DFT results

Calculations on the (331) surface of LiRu2Si (Fm-3m) with r2SCAN meta-GGA yield a vacuum work function of 3.75 eV.
Calculations on Cu2ScTe3 (C2/m, No. 12) with r2SCAN+rVV10 yield a theoretical energy gap of 0.00 eV.
With r2SCAN+U, we obtain for NiGeF6 (R-3, No. 148) (remark: without scattering by spins) a BTE-calculated LTC along the a axis at room temperature using r2SCAN+U of 7.99 W/(m K), a r2SCAN+U phonon thermal conductivity in the b direction at room temperature from the Boltzmann transport equation of 7.99 W/(m K), a κph ∥ c (300 K, BTE, r2SCAN with Hubbard U) of 10.90 W/(m K), a lattice thermal conductivity along the most conductive direction at room temperature (BTE, r2SCAN+U) of 10.90 W/(m K) and an average κL at room temperature without isotope scattering (r2SCAN+U, phonon BTE) of 9.02 W/(m K).
With r2SCAN meta-GGA, we obtain for the (401) Fe8Co2Si surface (C2/m, No. 12) a vacuum work function of 4.79 eV.
Calculations on CaPd5 (P6/mmm, No. 191) with r2SCAN meta-GGA yield a formation energy from the elements of -0.37 eV atom⁻¹.
Calculations on the (210) MgIn2S4 surface (P4_122, No. 91) with r2SCAN+rVV10 yield a surface energy σ of 0.72 J m-2.
Calculations on Tl8S3Cl2 (C2/m, No. 12) (wavelength: 1550) with HSE06 hybrid DFT yield a HSE06 refractive index at 1550 nm of 2.88 and a HSE06 birefringence at 1550 nm of 0.084.
Calculations on the (001) WMoC2 surface (Pmm2, No. 25) with r2SCAN meta-GGA yield a surface energy σ of 3.52 J m-2.